Simulation summary

We ran RPBE on a (001)-oriented surface of KNaNi2Rh2AlSi3 (P4mm) (remark: relaxed again to a c axis 7% longer than its try's) and found that its DFT (RPBE) adsorption energy for H* is -0.30 eV. We ran RPBE on the (001) surface of Mo4AgB4Sb (I-42m) (slab: large) and found that its DFT (RPBE) adsorption energy for H* is 0.85 eV. When the (100) surface of Ni2GaSn (P21) is calculated with RPBE (remark: relaxed again to a volume 9% larger than its try's), the DFT (RPBE) adsorption energy for H* is -0.06 eV. We ran RPBE on a (110)-oriented surface of Heusler Pd2MnSb (Fm-3m) and found that its DFT (RPBE) adsorption energy for H* is -0.23 eV, its DFT (RPBE) adsorption energy for S* is -1.19 eV and its ΔE_H* − ΔE_S* (RPBE) is 0.96 eV. When a (011)-oriented surface of CuPtS2 (Pmmm) (slab: large) is calculated with RPBE, the DFT (RPBE) adsorption energy for H* is -0.44 eV, the DFT (RPBE) adsorption energy for S* is -0.40 eV and the ΔE_H* − ΔE_S* (RPBE) is -0.04 eV. We ran RPBE on the (10-1) surface of K2CaSnO4 (P2/c) and found that its DFT (RPBE) adsorption energy for H* is -0.08 eV. When the (11-20) surface of Mg2Rh3Sb2 (R3m) is calculated with RPBE, the DFT (RPBE) adsorption energy for H* is -0.45 eV. We ran RPBE on a (110)-oriented surface of Heusler Ni2MnAl and found that its DFT (RPBE) adsorption energy for H* is -0.59 eV, its DFT (RPBE) adsorption energy for N* is -0.49 eV and its ΔE_H* − ΔE_N* (RPBE) is -0.11 eV.